Computed values

| crystal | symmetry | system | theory | remark | result | measured |
|---|---|---|---|---|---|---|
| Li5NCl2 | R-3m | +0.75% uniaxial strain along [1-100] | r²SCAN | without LO-TO splitting | highest zone-center phonon 668 cm⁻¹ | - |
| MnPb₂B₂O₆ | P2₁/c | - | PBE+U | - | volume 14 Å³ per atom | - |
| HfZr₂TaSi₄ (hafnium zirconium tantalum silicide) | Pmmm | - | GGA-PBEsol | - | lattice constant a 3.788 Å; lattice constant b 4.686 Å; lattice constant c 7.594 Å; density 8.060 g/cm³; mean distance to the nearest neighbour 2.666 Å; shortest distance from Zr to its first shell of neighbours 2.707 Å | - |
| selenium monosulfide | P2 | - | PET-OMat-S+D3(BJ) (machine-learned potential) | - | volume 24 Å³ per atom | - |
| Mn-Sn-Bi compound Mn₆SnBi | P-6m2 | biaxially strained by -3% in the (11-20) plane | GGA-PBEsol | - | magnetic moment 1.2 μB per atom | - |
| TaSi (tantalum silicide) | Cmmm | - | MACE-MPA-0 (machine-learned potential) | - | lowest optical phonon at the zone centre (negative if imaginary) -81.86 cm⁻¹ | - |
| Mn-Fe-Pt-Co compound MnFe₄Pt₂Co₃ | Pm | - | GGA-PBE | - | volume 13 Å³ per atom | - |
| Ti₆CN₅ | P2/m | [010] axis strained uniaxially by +3% | r²SCAN | - | volume 10 Å³ per atom | - |
| TaWS₄ (tantalum tungsten sulfide) | - | nanosheet, uniaxially strained in-plane by +0.75%, normal to a shortest lattice vector | GGA-PBEsol | - | lowest optical phonon at the zone centre (negative if imaginary) 112.6 cm⁻¹ | - |
| Co₂KSbAs | I4mm | - | GGA-PBEsol | - | density of states within about 0.2 eV of the Fermi level 0.445 states/eV per atom | - |
| zincblende gallium monoarsenide | F-43m | - | GGA-PBEsol | - | lattice constant a 5.660 Å; density 5.298 g/cm³; mean distance to the nearest neighbour 2.451 Å | a = 5.653 Å (zincblende, 300 K), density 5.32 g/cm³ (semi-insulating) |
| W3Ta4 | R-3m | - | GGA-PBEsol | - | volume 17 Å³ per atom | - |
| Pb₂CdTe₃ (lead cadmium telluride) | P-3m1 | - | GGA-PBE | - | formation energy -0.4 eV per atom | - |
| dihafnium nitride | P4₂/mnm | - | MACE-MPA-0 (machine-learned potential) | doubtful: the cell is unstable against strain in DFT | elastic constant C11 121.8 GPa; elastic constant C12 368.3 GPa; elastic constant C13 155.8 GPa; elastic constant C33 419.4 GPa; elastic constant C44 124.8 GPa | - |
| Ga₇BP₈ | Pm | - | r²SCAN | - | mean distance from the P site to its first shell of neighbours 2.276 Å | - |
| V₂Te₃ (vanadium telluride) | R-3 | biaxially strained by +2% in the (0001) plane | HSE06 | - | magnetic moment 0.9 μB per atom | - |
| ReMoWS9 | P3m1 | - | r²SCAN | - | volume 27 Å³ per atom | - |
| MnSnS₃ (manganese tin sulfide) | R3m | - | LDA | - | density of states within about 0.2 eV of the Fermi level 0.466 states/eV per atom; spin polarisation near the Fermi level -68.51 %; largest spin moment on one atom 2.705 μB | - |
| In2Ga2SSe3 | P3m1 | +2% biaxial strain in the (0001) plane, other dimensions held | GGA-PBEsol | - | electron effective mass 0.11 electron masses | - |
| magnesium tin nitride | P3m1 | 4 GPa | GGA-PBEsol | without LO-TO splitting | highest zone-center phonon 674 cm⁻¹ | - |
| RuNiGe₂ (ruthenium nickel germanide) | P4/mmm | - | GGA-PBE | - | density of states within about 0.2 eV of the Fermi level 0.550 states/eV per atom; mean Fermi velocity 3.998 10⁵ m/s | - |
| Mg2ScTa | Pmm2 | - | MACE-MPA-0 (machine-learned potential) | - | volume 21 Å³ per atom | - |
| AlBiSb₂Te₆ | R3m | biaxially strained by +0.8% in the (0001) plane | optB88-vdW | - | density of states within about 0.2 eV of the Fermi level 0.033 states/eV per atom; energy relative to the unstrained cell 1.003 meV/atom; mean in-plane stress, positive in tension 0.592 GPa | - |
| C₃Si₂ | R3m | biaxially strained by +1% in the (0001) plane | GGA-PBEsol | - | volume 10 Å³ per atom | - |
| Pd₂Ge (palladium germanide) | P6₃/mmc | - | WC | - | density of states within about 0.2 eV of the Fermi level 0.517 states/eV per atom | - |
| LaYAl₂O₆ (lanthanum yttrium aluminum oxide) | P4/mmm | - | r²SCAN | doubtful | hole mass (harmonic mean over directions) 0.874 m_e | - |
| Ti-Nb-Ru-Al compound TiNbRu₄Al₂ | Pmm2 | - | LDA | - | density of states within about 0.2 eV of the Fermi level 0.711 states/eV per atom | - |
| SrV7O12 | R-3 | - | r²SCAN | - | calculated gap between filled and empty bands at the mesh's k-points, which can be wider than the band gap (0 if under 0.1 eV) 0.00 eV | - |
| SnSc2Te4 | R-3m | - | rVV10 | - | calculated smallest direct gap 0.755 eV | - |
| LaSb₅O₁₂ | R-3m | - | GGA-PBEsol | - | electron effective mass 1.29 electron masses | - |
| Ni-Re-Sn compound Ni₂ReSn | Fm-3m | - | r²SCAN | doubtful: it includes the strain energy of another functional's geometry | formation energy 0.3 eV per atom | - |
| SbAlP₂ | Cm | - | PW91 | doubtful: it includes the strain energy of another functional's geometry | formation energy -0.1 eV per atom | - |